Simulation summary

With r2SCAN with HSE06 band edges, we obtain for Ga on AlGaSb2(001) (remark: this method failed a lab check: a barrier's change between two contacts on one III–V crystal; this method failed a lab check: a barrier's change between two nitrides or other such compounds on Si or Ge) an electron barrier height of 0.621 eV and a hole barrier height of 0.227 eV.